Computed values

Q: What does r2SCAN give for ErCuW₂O₈ [P1̄]?
A: The 2p-projected electron count per O site in the occupied bands is 4.9 and the DOS-weighted average of E − E_VBM over occupied O 2p states is -4.94 eV.

Q: What does r2SCAN give for Ba₂SeO₅ [I4mm]?
A: The 5p-projected electron count per Ba site in the occupied bands is 5.9, the DOS-weighted average of E − E_VBM over occupied Ba 5p states is -10.86 eV, the 4p-projected electron count per Se site in the occupied bands is 1.4, the DOS-weighted average of E − E_VBM over occupied Se 4p states is -5.61 eV, the 2p-projected electron count per O site in the occupied bands is 5.1 and the DOS-weighted average of E − E_VBM over occupied O 2p states is -2.21 eV.

Task: estimate the r2SCAN+U result for Rb₂CuPu₃O₁₂ [P1̄].
Answer: 4p-projected electron count per Rb site in the occupied bands 6.0, DOS-weighted average of E − E_VBM over occupied Rb 4p states -9.92 eV, 3d-projected electron count per Cu site in the occupied bands 9.1, DOS-weighted average of E − E_VBM over occupied Cu 3d states -2.32 eV, 6d-projected electron count per Pu site in the occupied bands 1.6 and DOS-weighted average of E − E_VBM over occupied Pu 6d states -3.94 eV

Q: What does r2SCAN+U give for FeScF₆ [Fm3̄m]?
A: The 3d-projected electron count per Fe site in the occupied bands is 5.5, the DOS-weighted average of E − E_VBM over occupied Fe 3d states is -4.58 eV, the 3d-projected electron count per Sc site in the occupied bands is 1.0, the DOS-weighted average of E − E_VBM over occupied Sc 3d states is -2.24 eV, the 2p-projected electron count per F site in the occupied bands is 5.6 and the DOS-weighted average of E − E_VBM over occupied F 2p states is -1.58 eV.